Formula & System & Method & Remark & Result \\
\hline
amorphous HfO2 with 6.7 OH per nm² & tetrakis(dimethylamido)hafnium adsorbed on a full inhibitor layer of benzoic acid (bound by PhCOOH + OH* → C7H5O2* + H2O; 5.0 per nm²), 1.19 nm² cell & transition-state theory on HSE06-D3(BJ)//r²SCAN+rVV10 & not checked against measurements; one patch of a glass that a learned potential made; with estimated vibrations & log10 k_des (k_des in s⁻¹) for desorption of the intact molecule at 150 °C 11.0; log10 k_des (k_des in s⁻¹) for desorption of the intact molecule at 250 °C 12.5 \\
Ru(0001) (clean surface) & HfCl4 adsorbed on a full inhibitor layer of octylphosphonic acid (bound by OctPO3H2 → PC8H18O3* + ½ H2; 5.7 per nm²), 1.57 nm² cell & transition-state theory on optB88-vdW//r²SCAN+rVV10 & not checked against measurements; with estimated vibrations & log10 k_des (k_des in s⁻¹) for desorption of the intact molecule at 150 °C 11.7; log10 k_des (k_des in s⁻¹) for desorption of the intact molecule at 250 °C 12.6 \\
amorphous Ta2O5 with 4.7 OH/nm² & tricarbonyl(trimethylenemethane)ruthenium adsorbed on a full inhibitor layer of butylphosphonic acid (bound by BuPO3H2 + OH* → PC4H10O3* + H2O; 4.7 per nm²), 1.27 nm² cell & transition-state theory on optB88-vdW//r²SCAN+rVV10 & not checked against measurements; one patch of a glass that a learned potential made; the slab has a lower form; with estimated vibrations & log10 k_des (k_des in s⁻¹) for desorption of the intact molecule at 150 °C 10.3; log10 k_des (k_des in s⁻¹) for desorption of the intact molecule at 250 °C 11.7; log10 k_des (k_des in s⁻¹) for desorption of the intact molecule at 350 °C 12.6 \\
amorphous Al2O3 with 7.2 OH per nm² & MoCl5 adsorbed on a full inhibitor layer of benzoic acid (bound by PhCOOH + OH* → C7H5O2* + H2O; 4.5 per nm²), 1.11 nm² cell & transition-state theory on r²SCAN+rVV10 & not checked against measurements; one patch of a glass that a learned potential made; the slab has a lower form; with estimated vibrations & log10 k_des (k_des in s⁻¹) for desorption of the intact molecule at 250 °C 12.7 \\
wurtzite CoO(0001) with 5.7 bridging OH per nm² (a model of cobalt's native oxide), carrying the product of O-H* + Mo(NtBu)2(NMe2)2 → O-Mo(NtBu)2(NMe2)* + HNMe2 & H2 adsorbed, 1.40 nm² cell & transition-state theory on rev-vdW-DF2//r²SCAN+rVV10 & not checked against measurements; the reference surface relaxed to a lower form; this method nearly closes the oxide's gap & log10 k_des (k_des in s⁻¹) for desorption of the intact molecule at 150 °C 12.6; log10 k_des (k_des in s⁻¹) for desorption of the intact molecule at 250 °C 12.6; log10 k_des (k_des in s⁻¹) for desorption of the intact molecule at 350 °C 12.5; log10 k_des (k_des in s⁻¹) for desorption of the intact molecule at 450 °C 12.5 \\
Cu2O(100) with 5.6 bridging OH per nm² (a model of copper's native oxide), carrying the product of CoCp(CO)2 → C7H4CoO2* + H* (by C-H scission) & H2 adsorbed, 1.43 nm² cell & transition-state theory on r²SCAN+rVV10 & not checked against measurements; the precursor's own reaction is doubtful & log10 k_des (k_des in s⁻¹) for desorption of the intact molecule at 350 °C 13.1; log10 k_des (k_des in s⁻¹) for desorption of the intact molecule at 450 °C 13.1 \\
TiN(111), with a full layer of O in the places of the next N, and H on one O in three & HfCl4 adsorbed on a full inhibitor layer of 3-hexyne (bound by hexyne + H* → C6H11*; 3.1 per nm²), less one molecule per cell,, 1.62 nm² cell & transition-state theory on rev-vdW-DF2//r²SCAN+rVV10 & not checked against measurements; with estimated vibrations & log10 k_des (k_des in s⁻¹) for desorption of the intact molecule at 150 °C 12.4 \\
amorphous Si3N4 with 4.3 NH2 and 4.3 NH per nm², carrying the product of RuCpEt(CO)2 → RuC9H10O2* (with new covalent bonds) & H2 adsorbed, 1.16 nm² cell & transition-state theory on r²SCAN+rVV10 & not checked against measurements; one patch of a glass that a learned potential made; the reference surface relaxed to a lower form; the slab has a lower form & log10 k_des (k_des in s⁻¹) for desorption of the intact molecule at 350 °C 13.1; log10 k_des (k_des in s⁻¹) for desorption of the intact molecule at 450 °C 13.1 \\
bare Mo(110) & MoCl5 adsorbed on a full inhibitor layer of pinacolborane (bound by HBpin → BC6H12O2* + ½ H2; 2.6 per nm²), 1.54 nm² cell & transition-state theory on optB88-vdW//r²SCAN+rVV10 & not checked against measurements; each molecule is taken to wait as the bound ion; the adsorbed precursor is ionized, so this holds only at about one per cell; with estimated vibrations & log10 k_des (k_des in s⁻¹) for desorption of the intact molecule at 250 °C -2.3; log10 k_des (k_des in s⁻¹) for desorption of the intact molecule at 400 °C 2.0; log10 k_des (k_des in s⁻¹) for desorption of the intact molecule at 550 °C 4.7 \\
Si(100)-(2×1), with one H on each dimer atom, carrying the product of Mo(cht)(CO)3 → Mo(cht)(CO)2* + CO & H2 adsorbed, 1.18 nm² cell & transition-state theory on optB88-vdW//r²SCAN+rVV10 & not checked against measurements & log10 k_des (k_des in s⁻¹) for desorption of the intact molecule at 150 °C 12.3; log10 k_des (k_des in s⁻¹) for desorption of the intact molecule at 250 °C 12.3; log10 k_des (k_des in s⁻¹) for desorption of the intact molecule at 350 °C 12.3; log10 k_des (k_des in s⁻¹) for desorption of the intact molecule at 450 °C 12.2 \\
alpha-cristobalite SiO2(101) with 4.9 surface Si-H sites/nm² & bis(cyclopentadienyl)ruthenium adsorbed, 1.63 nm² cell & transition-state theory on rev-vdW-DF2//r²SCAN+rVV10 & not checked against measurements & log10 k_des (k_des in s⁻¹) for desorption of the intact molecule at 150 °C 12.6 \\
Co(0001) (clean surface) & tricarbonyl(trimethylenemethane)ruthenium adsorbed on a full inhibitor layer of butanal (bound by butanal → C4H7O* + ½ H2; 6.1 per nm²), 1.47 nm² cell & transition-state theory on optB88-vdW//r²SCAN+rVV10 & not checked against measurements; with estimated vibrations & log10 k_des (k_des in s⁻¹) for desorption of the intact molecule at 150 °C 12.9 \\
Cu(100) (clean surface) & tricarbonyl(trimethylenemethane)ruthenium adsorbed on a full inhibitor layer of (dimethylamino)trimethylsilane (bound by SiMe3(NMe2) → SiC5H14N* + ½ H2; 2.0 per nm²), 1.01 nm² cell & transition-state theory on optB88-vdW//r²SCAN+rVV10 & not checked against measurements; with estimated vibrations & log10 k_des (k_des in s⁻¹) for desorption of the intact molecule at 150 °C 10.1; log10 k_des (k_des in s⁻¹) for desorption of the intact molecule at 250 °C 11.5; log10 k_des (k_des in s⁻¹) for desorption of the intact molecule at 350 °C 12.5 \\
uncovered cubic TaN(100) in a distorted form & H2O adsorbed on a full inhibitor layer of butylphosphonic acid (bound by BuPO3H2 → PC4H10O3* + ½ H2; 5.2 per nm²), 1.54 nm² cell & transition-state theory on rev-vdW-DF2//r²SCAN+rVV10 & r2SCAN+rVV10 missed its lab check on layers' densities and losses; the ideal slab's distortion is peculiar to this cell; the reference surface relaxed to a lower form & log10 k_des (k_des in s⁻¹) for desorption of the intact molecule at 250 °C 13.0; log10 k_des (k_des in s⁻¹) for desorption of the intact molecule at 350 °C 13.0; log10 k_des (k_des in s⁻¹) for desorption of the intact molecule at 450 °C 12.9 \\
Si0.5Ge0.5(100)-(2×1) slab with one Cl adsorbed on each atom of the surface dimers & Si3H8 adsorbed, 1.22 nm² cell & transition-state theory on HSE06-D3(BJ)//r²SCAN+rVV10 & not checked against measurements; one random arrangement of the alloy & log10 k_des (k_des in s⁻¹) for desorption of the intact molecule at 150 °C 12.3 \\
bare (010) surface plane of NiSi (Pnma indexing, shortest cell edge along b) & bis(ethylcyclopentadienyl)ruthenium adsorbed on a full inhibitor layer of butanethiol (bound by BuSH → C4H9S* + H*; 4.4 per nm²), less one molecule per cell,, 1.13 nm² cell & transition-state theory on rev-vdW-DF2//r²SCAN+rVV10 & not checked against measurements; a better pose may have been missed; the reference layer relaxed to a lower form; the slab has a lower form; with estimated vibrations & log10 k_des (k_des in s⁻¹) for desorption of the intact molecule at 150 °C 12.8 \\
disordered RuO2 layer on Ru(0001), with 3.8 OH per nm² (a model of ruthenium's native oxide), carrying the product of WF6 → WF5* + F* (with further changes of bonds) & H2 adsorbed, 1.57 nm² cell & transition-state theory on optB88-vdW//r²SCAN+rVV10 & not checked against measurements; its electronic state is in doubt; one patch of a glass that a learned potential made; the precursor's own reaction is doubtful & log10 k_des (k_des in s⁻¹) for desorption of the intact molecule at 250 °C 13.0; log10 k_des (k_des in s⁻¹) for desorption of the intact molecule at 350 °C 13.0; log10 k_des (k_des in s⁻¹) for desorption of the intact molecule at 450 °C 13.0 \\
hydroxylated monoclinic ZrO2 (-111) surface with a bridging OH density of 4.5 nm⁻² & MoCl5 adsorbed on a full inhibitor layer of ethanol (bound by EtOH + OH* → C2H5O* + H2O; 4.5 per nm²), 1.33 nm² cell & transition-state theory on rev-vdW-DF2//r²SCAN+rVV10 & not checked against measurements; with estimated vibrations & log10 k_des (k_des in s⁻¹) for desorption of the intact molecule at 250 °C 12.7 \\
hydroxylated rutile SnO2(110) surface, terminal OH density 4.7 nm⁻² and bridging OH density 4.7 nm⁻² & Mo(CO)6 adsorbed, 1.29 nm² cell & transition-state theory on ωB97M-V//r²SCAN+rVV10 & not checked against measurements; sensitive to the slab's thickness & log10 k_des (k_des in s⁻¹) for desorption of the intact molecule at 150 °C 12.4 \\
Rh(111) (clean surface) & MoO2Cl2 adsorbed on a full inhibitor layer of butanethiol (bound by BuSH → C4H9S* + ½ H2; 7.0 per nm²), 0.99 nm² cell & transition-state theory on r²SCAN+rVV10 & not checked against measurements; r2SCAN+rVV10's magnetism here may be an artefact; with estimated vibrations & log10 k_des (k_des in s⁻¹) for desorption of the intact molecule at 250 °C 12.6 \\